Q: What does r2SCAN meta-GGA give for the distrontium silicate(110) surface (P2_1/m) (film 7.7 angstroms in thickness)?
A: The ionization energy is 3.9 eV.

Q: What does HSE06 hybrid DFT give for a neutral O vacancy (site 4 of 4) in Ba2In2O5 (Pmm2) (36-atom cell, from the pure elements) (remark: doubtful: it includes the strain energy of another functional's geometry)?
A: The defect formation energy is 2.6 eV.

Q: What does SevenNet-l3i5 (machine-learned potential) give for vanadium replacing Cd in Cd2GeAs4 (Pnma) (1/8 substitution)?
A: The substitution energy is 0.6 eV.

Task: estimate the DFT (PBEsol) result for a slab model of the (001) surface of ZrWSi (around 8 Å in thickness, indices relative to the ordered structure's axes).
Answer: lattice constant a 3.507 Å, lattice constant b 6.923 Å, mean distance to the nearest neighbour 2.587 Å and height between the outermost atoms 6.534 Å

Q: What does SevenNet-0 (machine-learned potential) give for MnIn (P4/mmm)?
A: The elastic constant C44 is 58.75 GPa, the Poisson's ratio (Hill average) is 0.330, the longitudinal speed of sound in a polycrystal is 3.935 km/s, the transverse speed of sound in a polycrystal is 1.983 km/s and the elastic Debye temperature is 253.1 K.

Q: What does r2SCAN meta-GGA give for the LaRuNiAs2(100) surface (P4/nmm) (film 4.2 angstroms in thickness)?
A: The work function is 4.1 eV.

Q: What does HSE06 hybrid DFT give for Mn2Pt6Ni (Fmmm) (remark: not the ground state; doubtful: it includes the strain energy of another functional's geometry)?
A: The energy of formation is -0.5 eV/atom.

Q: What does SevenNet-0 (machine-learned potential) give for Cd2TaNbO7 (Cm)?
A: The energy of formation is -2.2 eV/atom.

Task: estimate the HSE06 hybrid DFT result for the Fe2CoNi3(100) surface (Cmmm) (film 6.9 angstroms in thickness) (remark: doubtful).
Answer: spin polarisation near the Fermi level -15.99 %

Task: estimate the PBEsol+DMFT result for a 2D form of V2Se (P4/nmm) (2-layer).
Answer: theoretical band gap 0.0 eV

Q: What does r2SCAN+D3(BJ)+SOC give for the HfTiCu(110) surface (I4mm) (film 8.6 angstroms in thickness)?
A: The work function is 4.0 eV.

Q: What does PET-OMAD-S (machine-learned potential) give for a Pd_{Au} center in BaMg2Au (R3m) (1/8 substitution)?
A: The substitution energy is 0.1 eV.

Q: What does DFT (PBEsol) give for a Ge_{Ga} center (site 1 of 2) in Ga3AlN2P2 (Amm2) (1/18 substitution)?
A: The substitution energy is 0.8 eV.

Q: What does WC give for a Si_{Ga} center (5-fold site) in gallium sesquioxide (R3m) (1/14 substitution) (remark: doubtful: it includes the strain energy of another functional's geometry)?
A: The substitution energy is -1.8 eV.

Q: What does BEEF-vdW give for a neutral O interstitial in LaPdIn4Ga2 (P4/mmm) (32-atom cell, from the pure elements) (remark: doubtful: it includes the strain energy of another functional's geometry)?
A: The defect formation energy is -2.4 eV.

Task: estimate the DFT (PBEsol) result for MnFe6Ga (P-6m2) (remark: doubtful).
Answer: bulk modulus 184 GPa

Task: estimate the DFT (PBEsol) result for a neutral Pd-on-Fe antisite (next to 2 Fe, 4 Ni, 4 Pd and 2 Pt) in Fe3PtPd2Ni2 (Cm) (32-atom cell).
Answer: mean outward shift of the defect site's first shell of neighbours 0.034 Å and largest shift of a host atom 0.119 Å

Task: estimate the SevenNet-0 (machine-learned potential) result for a neutral V_{O} center (next to 4 In) in In3AlO6 (P-6m2) (30-atom supercell, referenced to the pure elements).
Answer: defect formation energy 3.4 eV

Task: estimate the DFT (PBEsol) result for the YZr3(0001) surface (P6_3/mmc) (film 10.4 angstroms in thickness).
Answer: surface energy 1.5 J/m2

Task: estimate the r2SCAN meta-GGA result for a neutral Nb-on-Al antisite (site 3 of 3) in NbCo6Al5 (Cmmm) (36-atom cell, from the pure elements) (remark: doubtful: it includes the strain energy of another functional's geometry).
Answer: defect formation energy 0.7 eV

Task: estimate the r2SCAN meta-GGA result for a neutral V_{S} center in CsBiSTe (R3m) (28-atom supercell).
Answer: mean outward shift of the defect site's first shell of neighbours -0.059 Å and largest shift of a host atom 0.090 Å

Task: estimate the DFT (PBEsol) result for the RbErO2(11-20) surface (R-3m) (film 6.9 angstroms in thickness).
Answer: net moment 0.8 μB/atom

Task: estimate the HSE06 hybrid DFT result for the (110) surface of PtAu (P4/nmm) (7.9 Å film).
Answer: work function 5.4 eV

Q: What does r2SCAN meta-GGA give for the dilithium sulfide(11-20) surface (P6_3/mmc) (film 3.9 angstroms in thickness)?
A: The electron affinity is 1.4 eV.